Crystal  Symmetry  Theory  Remark  Net magnetic moment [μB per atom]  measured
monoclinic Ba3Pt4Bi4  #12  r2SCAN meta-GGA  -  0.00  -
BaGaAlS4  P4/nbm  r2SCAN meta-GGA  -  0.00  -
hexagonal Sc3S2  #186  r2SCAN+rVV10  -  0.18  -
cubic AcAg  #221  r2SCAN meta-GGA  -  0.00  -
cubic Li2PdGa  #216  r2SCAN meta-GGA  -  0.00  -
cubic ordered Mg0.75Hg0.25Te  #215  HSE06 hybrid DFT  -  0.00  -
Zr36VGe17N18  P-6m2  r2SCAN meta-GGA  the magnetic order is undecided  0.04  -
cubic Mn2CoAl  #216  r2SCAN meta-GGA  -  0.49  saturation moment per atom = 0.487 μB (inverse Heusler, arc-melted)
orthorhombic ReAl6  #63  r2SCAN meta-GGA  -  0.00  -
monoclinic SrGeSe2  #14  r2SCAN+rVV10  -  0.00  -
monoclinic Mg3Nb2O8  #12  r2SCAN meta-GGA  -  0.00  -
tetragonal Sr2Ca2As2O  #139  r2SCAN+rVV10  -  0.00  -